crystal, space group, theory, remark, magnetic moment [μB/atom]
LaPtGe, P-62m, r²SCAN, -, 0.00
MnPd(CN)2, R-3m, r²SCAN, -, 0.00
SrGaSi, P-6m2, r²SCAN, -, 0.00
Na2PdC2, Fddd, r2SCAN+rVV10, -, 0.00
SrReO3, Imma, BEEF-vdW, -, 0.00
Na2TlFe3O6, P1, r²SCAN, -, 0.00
HfVF6, Fm-3m, r2SCAN+U, -, 0.00
Dy3IrAl3Si2, P-62m, GGA-PBE, 4f moments left out, 0.00
BeBrF, P21/c, r2SCAN+rVV10, -, 0.00
CrAsS8, P1, GGA-PBE, -, 0.00
Mn2AgAsSe, Cm, r2SCAN+rVV10, -, 0.00
RbSrCl3, I4mm, r2SCAN+rVV10, -, 0.00
Hf3Mn2Ir, P-3m1, r²SCAN, -, 0.87
Na2BaS2, P-3m1, r²SCAN, -, 0.00
Co2WAl, Fm-3m, r²SCAN, -, 0.74
MgMn19O20, I-4, r2SCAN+U, -, 0.12